Calculated properties

We ran transition-state theory on optB88-vdW//r2SCAN+rVV10 on the reaction Hf(MeCp)2Me2 → HfC13H15* + H* + H* + CH3* (in which further bonds part too; Hf(MeCp)2Me2 = dimethylbis(methylcyclopentadienyl)hafnium) on clean (110) surface of tungsten (A = 1.13 nm², P = 10 Pa) (remark: r2SCAN+rVV10 missed its lab check on sticking probabilities; a higher saddle may lie on the way; crowded by its periodic images; other bonds change too; the adsorbed molecule has a nearly broken bond; with estimated vibrations) and found that its base-10 logarithm of the per-site net rate in s⁻¹ at 150 °C, assuming no competing reactions is 4.1, its base-10 logarithm of the per-site net rate in s⁻¹ at 250 °C, assuming no competing reactions is 4.1, its base-10 logarithm of the per-site net rate in s⁻¹ at 350 °C, assuming no competing reactions is 4.0 and its base-10 logarithm of the per-site net rate in s⁻¹ at 450 °C, assuming no competing reactions is 4.0.
We ran transition-state theory on r2SCAN+rVV10 on the reaction [C6H5N]H* + MoO2Br2 → [C6H5N]MoO2Br* + HBr at a full inhibitor layer of aniline (bound by aniline + OH* → C6H6N* + H2O; 4.5 per nm²), less one molecule per cell, on amorphous Al2O3 with 7.2 OH per 100 Å² of surface (A = 1.11 nm², P = 10 Pa) (remark: not checked against measurements; one patch of a glass that a learned potential made; the slab has a lower form; with estimated vibrations) and found that its base-10 logarithm of the per-site net rate in s⁻¹ at 250 °C, assuming no competing reactions is -4.7, its base-10 logarithm of the per-site net rate in s⁻¹ at 400 °C, assuming no competing reactions is -3.9 and its base-10 logarithm of the per-site net rate in s⁻¹ at 550 °C, assuming no competing reactions is -3.3.